When CoPt2NiSi2 (R3m) (5 GPa) is calculated with r²SCAN, the volume change is -2.382 %.